First-principles data

Co_La in A-type La2O3 (charge +2, spin 3, about Cs symmetry, nucleus: Co with 4 O at 1.79 to 1.84 Å, part of the defect and with the most spin) was studied in DD-PBE0 on HSE06 geometries (remark: not checked against measurements; a lower, rearranged state exists), where its quadrupole coupling eQVzz/h of ⁵⁹Co equals 67.3 MHz.